Computed values

According to PBEsol+DMFT, LaPdSn (space group P-62m) has a largest lasting magnetic moment of any d shell in the paramagnetic regime of 0.025 μ_B, an instantaneous d-shell moment (maximum over sites) of 0.740 μ_B and a m*/m_band of 1.006. At the r2SCAN+rVV10 level, Pt4 S3 Se7 Sn1 (space group #156) shows a ΔEf of -0.45 eV atom⁻¹. According to HSE06, Ti2AgCuAl2 (space group P-6m2) (remark: without LO-TO splitting) has a highest-frequency Γ mode without LO–TO splitting of 341 cm⁻¹. According to SG4, Bi1 Ga1 Se1 Te1 (space group #8) has a ΔEf of -0.26 eV atom⁻¹. According to revPBE0, 15R-SiC (space group #160) has a lowest q = 0 optical phonon frequency ν_opt (minus sign if imaginary) of 169.7 cm⁻¹. At the AM05 level, Ca2 Pb1 Se1 Sr1 Te3 (space group #6) shows an atomic volume of 32.1 Å³ per atom. According to PET-MAD-S 1.6 (machine-learned potential), C2 Ga1 Sc4 Zn1 Zr2 (space group #139) has an atomic volume of 17.8 Å³ per atom. At the HSE06 level, B1 Br1 Cd2 Cl1 O3 Tl1 (space group #146) shows a theoretical energy gap of 4.21 eV. According to PET-MAD-S 1.6 (machine-learned potential), ordered Sn0.125Si0.875 (space group #115) (+1.2% biaxial strain parallel to (001)) has an energy relative to the unstrained structure of 2.561 meV per atom and a mean in-plane stress σ∥ (positive = tensile) of 1.552 GPa. According to r2SCAN, Au2 Rb2 Te4 Th1 (space group #12) has a shear sound speed (polycrystalline) of 1.060 km s⁻¹ and a Debye characteristic temperature from elastic data of 106.5 K. At the HSE06+D3 level, BiSbTe2Cl2 (space group Pm) shows a theoretical energy gap of 1.77 eV. According to TM, Cu4 Sb2 Sr1 (space group #166) (remark: doubtful: the cell isn't fully relaxed) has an atomic volume of 18.7 Å³ per atom.